{"formula": "zinc oxide", "case": "Ag_Zn–Vac_Zn center, ground-state structure at each charge state q", "xc": "HSE06", "remark": "not checked against measurements", "lowest principal value of the force dipole tensor at defect charge q = -2, Fermi level at the top of the valence band (positive when it dilates the crystal) [eV]": 2.7, "median eigenvalue of Pij for q = -2 and EF = Ev (positive = lattice expansion) [eV]": 6.6, "maximum principal elastic dipole, charge -2, EF − E_VBM = 0 (positive for expansion) [eV]": 9.1}
{"formula": "non-crystalline In2O3", "case": "In atom (bonded to 5 O at 2.00 to 2.18 Å), quenched structure 7, no defects", "xc": "r2SCAN", "remark": "such values missed their lab check, which had only other elements; a learned potential made the glass", "nuclear quadrupole interaction constant C_Q(¹¹⁵In) [MHz]": 331, "quadrupolar asymmetry parameter ηQ": 0.48}
{"formula": "hydroxylated hexagonal La2O3(0001) (10.0 OH/nm²)", "case": "surface O atom (bonded to 2 La, and to Al of the adsorbate; accepting an H bond from O; 0.4 Å below the adsorbate-free surface's top heavy atom) beside the adsorbed product of the step O-H* + O-AlMe2* → (O)2AlMe* + CH4 (earlier: AlMe3 monomer binds at O-H and loses Me as CH4), coverage 0.83 × 10¹⁴ cm⁻²", "xc": "r2SCAN ΔSCF on r2SCAN+rVV10 geometries", "remark": "its lab check passed, but had no case like this; one of several forms of this termination; the surface is metastable, as it has a lower form; the substrate's O line converged slowly; the product may have lower forms; a little less sure, as it converged slowly", "ΔEB(O 1s) relative to the substrate line [eV]": 0.51, "final-state contribution to the O 1s core-level shift relative to the substrate peak [eV]": 0.58}
{"formula": "alpha-gallium oxide", "sg": "No. 167", "case": "B_Ga, q = +4, B displaced from the lattice site after relaxation", "xc": "r2SCAN", "distance r(B–O) to the 6th nearest O (counting atoms neighbouring B or its site before relaxation) [Å]": 2.49}
{"formula": "interfacial In dangling bond backed by two P and one O, with Cl added, in Al2O3 on In-terminated InP(001)", "case": "0.4 Å from interface 1 into the InP, whose upper (001) face is cation-terminated and abuts Al2O3", "xc": "HSE06", "remark": "one site in one model; shallow levels aren't counted; a lower structure may be missing; the passivant also bonds to other atoms", "stable charge from the valence band maximum to the conduction band minimum of InP [e]": 0.00}
{"formula": "reaction AlH2(Cp)* → AlH(Cp)* + H* on Al-terminated NiAl(100)", "xc": "RPBE//rev-vdW-DF2", "remark": "this method puts whole depositions too far uphill; an adsorbate's ring lies on the surface, and has nearly left its metal", "reaction energy E_rxn, non-interacting separate adsorbates [eV]": -0.06}
{"formula": "gaseous Si(iPr)Cl2", "case": "name: dichloro(isopropyl)silicon", "xc": "binary-encounter-Bethe (BEB) theory on G0W0 levels//ωB97X-D3(BJ)", "remark": "not checked against measurements", "electron-impact total ionization cross section (TICS) at 10 eV [Å²]": 0.178, "electron-impact total ionization cross section (TICS) at 12 eV [Å²]": 0.534, "electron-impact total ionization cross section (TICS) at 15 eV [Å²]": 2.62, "electron-impact total ionization cross section (TICS) at 20 eV [Å²]": 7.17, "electron-impact total ionization cross section (TICS) at 30 eV [Å²]": 13.4, "electron-impact total ionization cross section (TICS) at 50 eV [Å²]": 18.1}
{"formula": "O vacancy close to the Si(001)/SiO2 interface", "case": "0.1 Å into the Si from interface 1, total charge 0, reaction: Si-Si + HCl → Si-Cl + H-Si", "xc": "HISS", "remark": "one path at one site in one model; not checked against measurements", "energy change from the isolated neutral site and gaseous HCl to the initial state [eV]": 0.05, "ΔETS vs. neutral site + HCl(g) [eV]": 1.37, "energy of the reaction-path end point relative to the neutral site and HCl at infinite separation [eV]": 0.30}
{"formula": "PtSSe on HfS2 with the S plane at the interface (S-Pt-Se upward), AbC BcA stacking", "case": "stacking listed bottom to top, anions in uppercase, layers strained to a common in-plane lattice constant", "xc": "HSE06-D3(BJ) on r2SCAN+rVV10 geometries", "remark": "not checked against measurements", "out-of-plane potential difference (top minus bottom, in vacuum) [mV]": 734.3}
{"formula": "β-Ga2O3(-201) capped with amorphous Al2O3", "case": "O atom (bonded to 3 Al at 1.76 to 2.08 Å; 4.8 Å from the defect's centre; 3.5 Å into the amorphous Al2O3 from the other interface) at an O vacancy (charge 0; 5.4 Å into the amorphous Al2O3 from the interface) in a stack", "xc": "PBEsol ΔSCF on HSE06 geometries", "remark": "atoms' shifts narrowly missed their lab check; one small model of the interface; the glass has partly ordered", "O 1s core-level shift (CLS) referenced to the same atom in the defect-free cell [eV]": -0.07, "O 1s initial-state shift referenced to the same atom without the defect [eV]": 0.04, "final-state relaxation contribution to the O 1s BE shift vs. the same atom with no defect [eV]": -0.11}
{"formula": "hydroxylated monoclinic HfO2(-111) with terminal and bridging OH densities of 2.3 and 2.3 nm⁻² respectively", "case": "band of the Hf-O stretch of O bonded to Hf and Si (the higher in wavenumber of 2 such; one mode per cell) at the reacting site after the step O-H* + SiH3(NSi2H6) → O-SiH3* + disilazane, lateral cell size 1.3 nm²", "xc": "PBEsol", "remark": "the product may have lower forms", "average interatomic distance in the bonds that stretch [Å]": 2.031}
{"formula": "amorphous indium zinc oxide with an atomic In:Zn ratio of 1:5", "case": "Zn atom (bonded to 5 O; to 4 O without the defect; 3.71 Å from the defect) at an O vacancy (charge 0; the missing O was bonded to 1 In and 3 Zn; nearest metals In at 2.1 Å, Zn at 2.2 Å, Zn at 2.5 Å, Zn at 2.7 Å and Zn at 3.1 Å)", "xc": "r2SCAN", "remark": "such values missed their lab check; a learned potential made the glass; it may ionize in a larger cell", "⁶⁷Zn NQCC (C_Q) [MHz]": -24.3, "quadrupolar asymmetry parameter ηQ": 0.06}
{"formula": "ScF3(100) at its fivefold site", "case": "reaction ScI* + F* + SiI4(g) → ScI2* + SiFI3(g) at a top Sc atom (originally bonded to 5 F), 1.62 nm² cell", "xc": "ωB97M-V//r2SCAN+rVV10", "remark": "not checked against measurements; a state may be metastable; includes a rearrangement of the surface", "ΔE of ligand uptake [eV]": -0.46}
{"formula": "amorphous indium gallium oxide with an atomic In:Ga ratio of 1:2", "case": "Ga atom (neighbours O at 1.85, 1.93, 1.97 and 1.98 Å; nearest metal Ga at 2.68 Å; 2.09 Å from the defect) at an O vacancy holding one H (charge 0; as H on metal; the missing O was bonded to 4 Ga; nearest metals Ga at 1.7 Å, Ga at 2.0 Å, Ga at 2.1 Å, Ga at 2.1 Å and Ga at 3.3 Å)", "xc": "r2SCAN", "remark": "a learned potential made the glass; this form is never the stable one in HSE06", "local s spin magnetization inside the PAW sphere [electrons]": 0.041, "l = 1 projected spin population in the atom's PAW augmentation sphere [electrons]": 0.057, "atomic d spin population ρd within the PAW radius [electrons]": 0.019}
{"formula": "bare aluminum (111) substrate", "case": "band of the C-C stretch of CH bonded to two C and Ru (the lower in wavenumber of 2 such; one mode per cell) at the reacting site after the step RuCp2 → Ru(C5H5)* + C5H5*, lateral cell size 1.1 nm²", "xc": "rev-vdW-DF2", "remark": "such values missed their lab check in r2SCAN+rVV10; the product may have lower forms", "harmonic frequency [cm-1]": 1096}
{"formula": "unsupported 6-cation-layer (100) slab cleaved from ferroelectric o-ZrO2 (Pca21)", "case": "Ps ∥ c, clean 1×2 surface supercell, 1 Ca_Zr and 1 V_O per 51 Å² cell, placed in the central layers", "xc": "r2SCAN+rVV10", "remark": "not checked against measurements; the doped film is only metastable; includes a rearrangement of a face", "energy of solution per Ca ion, rock-salt CaO taken up, monoclinic ZrO2 given off [eV per Ca]": 1.163, "magnitude of the dopant-induced change in the vacuum potential step across the slab [eV]": 0.39}